At the r2SCAN on r2SCAN+rVV10 geometries level, the adsorbed product of the step N-H* + ZrCp(NMe2)3 → N-Zr(C5H5)(NMe2)2* + HNMe2 on AlN(10-10), with one NH2 on each top Al and one H on each top N (coverage 1.08 per nm²) (remark: the product may have lower forms) shows a shift of the vacuum level by the adsorbate (relative to the adsorbate-free surface) of 0.51 eV.
At the PBEsol on HSE06 geometries level, the complex formed by magnesium on the gallium site and germanium on the gallium site in monoclinic Ga2O3 (charge +1, spin 1/2, on the Ga site with 4 O at a mean 1.84 Å and the Ga site with 6 O at a mean 2.00 Å, about C1 symmetry, nucleus: Ga with 4 O at 1.82 to 1.91 Å, 3.27 Å from the atom with the most spin) shows a net spin on the atom (in its Voronoi cell) of -0.002 electrons.
According to RPBE//rev-vdW-DF2, an adlayer of atomic Al on Al/Cu-terminated θ-CuAl2(101) (A = 1.41 nm²) (remark: not checked against measurements; at best metastable in rev-vdW-DF2) has a mean formation energy per adsorbate (17.1 per nm², against Al(s)) of 0.05 eV.
At the PBEsol level, Al/Al(111), single adatom at a B-type step with alternating Al and Cu edge atoms (remark: the same calculation in r2SCAN+rVV10 missed its lab check on barriers; the added element's arrangement is assumed) shows a hopping barrier on the upper terrace of 0.152 eV, a hopping barrier along the step's foot of 0.467 eV, a barrier for descending the step by a hop, from its upper edge of 0.244 eV, a Ehrlich-Schwoebel barrier by a hop (descent saddle less terrace saddle) of 0.125 eV, a barrier for descending the step by exchange, from its upper edge of 0.244 eV and a Ehrlich-Schwoebel barrier by exchange (descent saddle less terrace saddle) of 0.125 eV.
At the optB88-vdW//rev-vdW-DF2 level, the reaction Hf(CH3)2Cp2* + H* → Hf(CH3)2(Cp)* + CpH* on Hf/N-terminated HfN(100) (remark: this method puts whole depositions too far uphill; an adsorbed state has a lower form, perhaps behind a barrier) shows a reaction energy (each species adsorbed separately) of -1.15 eV.
According to transition-state theory on RPBE with r2SCAN+rVV10's prefactor, an isolated Cr adatom at a close-packed step edge of Cu(100) (remark: the same calculation in r2SCAN+rVV10 missed its lab check on barriers) has a rate per path of hopping along the step's foot (25 °C) of 3.5e+08 s⁻¹, a rate per path of hopping along the step's foot (100 °C) of 2.2e+09 s⁻¹, a rate per path of hopping along the step's foot (250 °C) of 1.7e+10 s⁻¹ and a rate per path of hopping along the step's foot (400 °C) of 5.4e+10 s⁻¹.
At the r2SCAN level, an In atom (bonded to 5 O; 3.94 Å from the defect) at an O vacancy (charge +2; the missing O was bonded to 3 In; nearest metals In at 2.3 Å, In at 2.6 Å, Ga at 2.9 Å, In at 3.3 Å and Ga at 3.4 Å) in indium gallium oxide (amorphous, 2 In per 1 Ga) (remark: not checked against measurements; a learned potential made the glass; without the cell's charged background, about 0.2 eV higher per unit of positive charge; with the core hole its sign may differ) shows an initial-state In 1s binding-energy shift (relative to its element's mean in the defect-free film) of -0.33 eV and an initial-state In 1s binding-energy shift (relative to the same atom without the defect) of 0.11 eV.
According to PBEsol ΔSCF on HSE06 geometries, a Ga atom (bonded to 3 O at 1.81 to 1.91 Å and 1 Ga at 2.44 Å; 2.2 Å from the defect's centre; 6.6 Å into the amorphous InGa3Zn2O8 from the other interface) at an O vacancy with added 2 H (charge +2; 5.9 Å into the amorphous InGa3Zn2O8 from the interface) in a stack of amorphous HfO2/amorphous InGa3Zn2O8 heterostructure (remark: atoms' shifts narrowly missed their lab check; one small model of the interface; includes a wider rearrangement of the stack; atoms move off their sites; the passivant doesn't stay bonded at the defect) has a core-level Ga 2p binding-energy shift (relative to the same atom without the defect) of -0.21 eV, an initial-state part of the Ga 2p shift (relative to the same atom without the defect) of 0.33 eV and a final-state (screening) part of the Ga 2p shift (relative to the same atom without the defect) of -0.54 eV.
At the HSE06 level, polar orthorhombic (Pca21) Hf0.5Zr0.5O2 with Sc on 6.25% of the cation sites and P on 6.25% of the cation sites (zero external stress, random alloy modelled by one Hf14Zr14Sc2P2O64 SQS) (remark: not checked against measurements) shows a calculated band gap (counting any defect levels) of 5.43 eV.
At the RPBE level, an isolated Sn adatom on the bare TaC(100) surface (adsorption only, no surface reaction) (remark: the same calculation in r2SCAN+rVV10 missed its lab check) shows a binding energy against the free atom (positive if bound) of 2.86 eV.
At the HSE06 on r2SCAN geometries level, an O atom (bonded to 4 Zn at 1.92 to 1.98 Å) in indium zinc oxide (amorphous, 1 In per 5 Zn) (pristine, quenched model 3) (remark: such values missed their lab check; a learned potential made the glass; the sign means little, as η is near 1) shows a quadrupole coupling C_Q of ¹⁷O of -2.33 MHz.
At the HSE06 on r2SCAN geometries level, an O atom (bonded to 2 In and 2 Ga; 3.23 Å from the defect) at interstitial H (charge -1; as H on metal; nearest metals Ga at 1.8 Å, In at 2.1 Å, In at 2.3 Å, In at 3.0 Å and Ga at 3.3 Å) in indium gallium oxide (amorphous, 1 In per 1 Ga) (remark: such values missed their lab check; a learned potential made the glass; usually not the lowest form at this charge) shows a quadrupole coupling C_Q of ¹⁷O of 2.50 MHz.
At the HSE06 level, C on O's site next to Ge on Zr's site in monoclinic ZrO2 (P21/c) (charge +1, spin 1/2, on the O site with 4 Zr at a mean 2.21 Å, about C1 symmetry, nucleus: O with 3 Zr at 2.09 to 2.18 Å, 2.73 Å from the atom with the most spin) (remark: this charge is never the stable one) shows an isotropic ¹⁷O hyperfine coupling a of -10.8 MHz, an axial ¹⁷O hyperfine coupling b (A∥ = a + 2b) of -3.07 MHz, a quadrupole coupling eQVzz/h of ¹⁷O of -1.11 MHz, a field-gradient asymmetry η of 0.49, a net spin on the atom (in its Voronoi cell) of 0.020 electrons and a net s spin on the atom (in its PAW sphere) of 0.001 electrons.
According to RPBE//rev-vdW-DF2, the reaction Ru(dmbd)(CO)3(g) + 3 CH3OH(g) → Ru(s) + dmbd(g) + 6 HCHO(g) (dmbd: 2,3-dimethylbutadiene) (remark: this method missed its lab check, putting depositions too far uphill) has an electronic reaction energy of 4.67 eV, a reaction free energy with each gas at 1 bar (200 °C) of 2.08 eV, a reaction free energy with each gas at 1 bar (300 °C) of 1.65 eV and a reaction free energy with each gas at 1 bar (400 °C) of 1.22 eV.
At the PBEsol on HSE06 geometries level, the complex formed by tantalum on the hafnium site and strontium on the hafnium site in HfZrO4 (Pc, No. 7) (polar orthorhombic phase, Hf and Zr in alternate (001) planes, charge -2, spin 1/2, about C1 symmetry, nucleus: Zr with 7 O at 2.07 to 2.23 Å, 3.44 Å from the atom with the most spin) (remark: not checked against measurements) shows a quadrupole coupling eQVzz/h of ⁹¹Zr of -23.9 MHz.
At the r2SCAN+rVV10 level, a neutral S atom on Ge's site in Cl-covered Ge(001)-2×1 (surface supercell of 1.28 nm²) (remark: the dopant has lost some of that site's bonds) shows a mean length of the S atom's bonds to the host (in the fourth atomic layer (between the dimer rows)) of 2.41 Å.
According to HSE06 on r2SCAN geometries, an O atom (bonded to 2 In and 1 Ga; 2.58 Å from the defect) at an O vacancy with one H 2.2 Å away (charge -1; as H on metal; the missing O was bonded to 1 In, 1 Ga and 2 Zn; the metals nearest to the vacant site are Zn at 1.4 Å, Ga at 1.5 Å, Zn at 2.0 Å, In at 2.4 Å and Zn at 3.4 Å) in non-crystalline In–Ga–Zn oxide with [In]:[Ga]:[Zn] = 4:2:3 (remark: such values missed their lab check; a learned potential made the glass; it may ionize in a larger cell; metals trap two of the electrons, and in HSE06 such forms are almost never as stable as charge +1) has a quadrupole coupling C_Q of ¹⁷O of 4.50 MHz.
At the HSE06 level, a Ga-site vacancy close to the interface of SiO2 on the polar Al0.25Ga0.75N faces (distance into Al0.25Ga0.75N from interface 1 of 5.8 Å, interface 1 being the metal-polar (0001) face of Al0.25Ga0.75N against SiO2, neighbours 4 N) (remark: one site in one model; a metastable level; the defect moves or rebonds away from this site; an unsure charge correction; a broken-symmetry spin state; this method missed its lab check) shows a transition level above valence band of Al0.25Ga0.75N (+3/0) of 0.98 eV.
At the r2SCAN level, an O atom (neighbours Ga at 1.80 Å (which has 4 O), Ga at 1.89 Å (3 O), Zn at 1.94 Å (4 O); 3.0 Å from the defect) at an O vacancy (charge 0; the missing O was bonded to 1 In, 1 Ga and 1 Zn; nearest metals Zn at 1.5 Å, Ga at 1.7 Å, In at 2.5 Å, In at 3.1 Å and Ga at 3.4 Å) in non-crystalline In–Ga–Zn oxide with [In]:[Ga]:[Zn] = 3:2:1 (remark: not checked against measurements; a learned potential made the glass; with the core hole its sign may differ) shows an initial-state O 1s binding-energy shift (relative to its element's mean in the defect-free film) of -0.05 eV and an initial-state O 1s binding-energy shift (relative to the same atom without the defect) of -0.18 eV.
According to r2SCAN+rVV10, polar orthorhombic (Pca21) ZrO2 with Tb on 12.5% of the cation sites and compensating vacancies on 3.12% of the O sites (stress-free, one quasi-random Zr28Tb4O62 cell) (remark: a more distorted form of the stress-free polar phase is lower) has a mean Born effective charge of Tb of 4.03 e, a mean Born effective charge of Zr of 5.30 e and a mean Born effective charge of O of -2.65 e.
At the r2SCAN ΔSCF level, a Ga atom (neighbours O at 1.85, 1.88, 1.89 and 1.89 Å; nearest metal Ga at 2.98 Å) in gallium zinc oxide (amorphous, 2 Ga per 1 Zn) (pristine, quenched model 6) (remark: not checked against measurements; a learned potential made the glass) shows a core-level Ga 2p binding-energy shift (relative to its element's mean in the defect-free film) of 0.15 eV.
According to HSE06 ΔSCF on r2SCAN+rVV10 geometries, a Ti atom (in a molecule with no bond to the surface; bonded to 4 Br) of intact adsorbed TiBr4 on amorphous SiO2 bearing 4.1 OH groups per square nanometer (at a coverage of 0.69/nm²) (remark: not checked against measurements; one small patch, and a learned potential made the glass; the surface is metastable, as it has a lower form; less sure for a transition metal in a compound) has a core-level Ti 2p3/2 binding-energy shift (relative to Ti bonded to 4 Br in gaseous TiBr4) of -0.61 eV.
At the r2SCAN level, Rh_i in amorphous As2Se3 (for q = 0, averaged over cells with only the lowest-energy site of each counted) (remark: not checked against measurements; a learned potential made the glass; the guest binds to a flaw of the glass in some cells) shows a solution energy (against bulk Rh) of -0.36 eV and a solution energy (against a free Rh atom) of -5.77 eV.
At the HSE06 level, rhodium on the silicon site in β-SiC (3C polytype, charge -1, spin 1, about Cs symmetry, nucleus: Rh with 4 C at 2.02 Å, part of the defect and with the most spin) (remark: transition-metal guests' couplings missed their lab check; the ground state is unsure; the orbital term is left out, and may be large) shows a principal ¹⁰³Rh hyperfine value (smallest in size) of 11.8 MHz, a principal ¹⁰³Rh hyperfine value (middle in size) of 12.1 MHz, a principal ¹⁰³Rh hyperfine value (largest in size) of 18.2 MHz and a core-polarization part of the isotropic ¹⁰³Rh hyperfine coupling of 5.16 MHz.